DFT results

We ran rSCAN on DyBi2O4I (space group P4/mmm, No. 123) (remark: doubtful: it includes the strain energy of another functional's geometry) and found that its energy of formation is -2.13 eV per atom.
We ran DFT (PBEsol) on In5GaN6 (space group P3m1, No. 156) and found that its energy of formation is -0.06 eV per atom.
When TaWSe4 (space group P-3m1) is calculated with PET-OMat-S (machine-learned potential) (remark: doubtful: it includes the strain energy of another functional's geometry), the energy of formation is -0.65 eV per atom.
We ran DFT (PBEsol) on HfTiVN3 (space group P-3m1, No. 164) (P-3m1 ordered phase, 33% dissimilar pairs) and found that its energy of formation is -1.67 eV per atom.
We ran vdW-DF on SrZrPd2Bi2 (space group R3m, No. 160) (remark: doubtful: it includes the strain energy of another functional's geometry) and found that its energy of formation is -0.62 eV per atom.
We ran LAK on Sc2Ru2GeSi (space group Pmn21) (remark: doubtful: it includes the strain energy of another functional's geometry) and found that its energy of formation is -0.82 eV per atom.
We ran DFT (PBE) on Pb4Nb2O9 (space group P-3m1, No. 164) and found that its energy of formation is -1.82 eV per atom.
When Cs3Tl2Cl5 (space group P4/mmm) is calculated with DFT (PBE), the energy of formation is -1.58 eV per atom.
We ran WC on CoP3 (space group Im-3) (remark: doubtful: it includes the strain energy of another functional's geometry) and found that its energy of formation is -0.61 eV per atom. Experimentally, it has a formation enthalpy of -204.7 kJ/mol (298 K, relative to white phosphorus).
When FePt2Co (space group P4/mmm, No. 123) is calculated with DFT (PBEsol), the energy of formation is -0.17 eV per atom.
When magnesium tantalate (MgTa2O6) (space group Cmmm, No. 65) is calculated with DFT (LDA) (remark: doubtful: it includes the strain energy of another functional's geometry), the energy of formation is -3.27 eV per atom.
When Cs3RbClI3 (space group R-3m, No. 166) is calculated with MACE-MPA-0 (machine-learned potential), the energy of formation is -1.70 eV per atom.
When RhAg (space group Cmmm, No. 65) is calculated with DFT (PBEsol), the energy of formation is 0.32 eV per atom.
We ran rSCAN on In5AlN6 (space group P3m1, No. 156) (remark: doubtful: it includes the strain energy of another functional's geometry) and found that its energy of formation is -0.28 eV per atom.
We ran MACE-MPA-0 (machine-learned potential) on CaCdAl (space group P-62m, No. 189) and found that its energy of formation is -0.25 eV per atom.
We ran DFT (LDA) on AlGa3N4 (space group Pmm2, No. 25) and found that its energy of formation is -0.62 eV per atom.